With r²SCAN with HSE06 band edges, we obtain for interstitial Mg (Mg_i) in MgBi2O6 (P42/mnm, tetragonal) (Δμ from equilibrium with the host's decomposition products) (remark: further charges may be stable) a ΔEf(q = +2) with the Fermi energy at the VBM of -2.11 eV, a ΔEf(q = +1) with the Fermi energy at the VBM of -1.12 eV and a ΔEf(q = 0) with the Fermi energy at the VBM of -0.09 eV.
With r2SCAN, we obtain for the (001) surface of Ba2Rh3IrGe4 (P-4m2) (ending in half a plane of Ba over Ge and RhIr and, on the other side, ending in half a plane of Ba over Ge and 2 Rh) a mean specific surface energy of 0.77 J/m² and an average isotropic surface stress (positive = tensile) of 0.8 N/m.